Computed values

| formula | case | functional | remark | result |
|---|---|---|---|---|
| gaseous AlMeCl | name: chloro(methyl)aluminium | binary-encounter-Bethe (BEB) theory on G0W0 levels//ωB97X-D3(BJ) | this method missed its lab check | peak total electron-impact ionization cross section 10.2 Å² |
| gaseous Te(NHMe)(NEtMe) | name: (ethylmethylamido)(methylamido)tellurium | binary-encounter-Bethe (BEB) theory on Hartree-Fock orbitals with an ωB97M-V threshold | this method missed its lab check | peak total electron-impact ionization cross section 20.2 Å² |
| gaseous SiH2(OiPr) | name: dihydrido(isopropoxo)silicon | binary-encounter-Bethe (BEB) theory on Hartree-Fock orbitals with an ωB97M-V threshold | this method missed its lab check | peak total electron-impact ionization cross section 13.0 Å² |
| gaseous SiMe2Cl | name: chlorodimethylsilicon | binary-encounter-Bethe (BEB) theory on Hartree-Fock orbitals with an ωB97M-V threshold | this method missed its lab check | peak total electron-impact ionization cross section 12.2 Å² |
| gaseous CrS3 | name: chromium trisulfide | binary-encounter-Bethe (BEB) theory on G0W0 levels//ωB97X-D3(BJ) | not checked against measurements; spin-contaminated | peak total electron-impact ionization cross section 14.9 Å²; electron energy at the peak of the ionization cross section 66 eV |
| gaseous AsH(CF3) | name: hydrido(trifluoromethyl)arsenic | binary-encounter-Bethe (BEB) theory on G0W0 levels//ωB97X-D3(BJ) | this method missed its lab check | peak total electron-impact ionization cross section 8.83 Å² |
| gaseous Sc(OMe)2 | name: dimethoxoscandium | binary-encounter-Bethe (BEB) theory on G0W0 levels//ωB97X-D3(BJ) | not checked against measurements | peak total electron-impact ionization cross section 14.5 Å²; electron energy at the peak of the ionization cross section 76 eV |
| gaseous GaH(NMe3) | name: hydrido(trimethylamine)gallium | binary-encounter-Bethe (BEB) theory on Hartree-Fock orbitals with an ωB97M-V threshold | this method missed its lab check | peak total electron-impact ionization cross section 14.4 Å² |
| gaseous AlHBr2 | name: dibromohydridoaluminium | binary-encounter-Bethe (BEB) theory on Hartree-Fock orbitals with an ωB97M-V threshold | this method missed its lab check | peak total electron-impact ionization cross section 11.0 Å² |
| gaseous Rh(PF3)4 | name: tetrakis(trifluorophosphine)rhodium | binary-encounter-Bethe (BEB) theory on G0W0 levels//ωB97X-D3(BJ) | not checked against measurements | peak total electron-impact ionization cross section 29.1 Å²; electron energy at the peak of the ionization cross section 104 eV |
| gaseous Pd(acac)2 | name: bis(acetylacetonato)palladium | binary-encounter-Bethe (BEB) theory on G0W0 levels//ωB97X-D3(BJ) | not checked against measurements | peak total electron-impact ionization cross section 38.8 Å²; electron energy at the peak of the ionization cross section 80 eV |
| gaseous H2 | name: hydrogen | binary-encounter-Bethe (BEB) theory on G0W0 levels//ωB97X-D3(BJ) | this method missed its lab check | peak total electron-impact ionization cross section 0.937 Å² |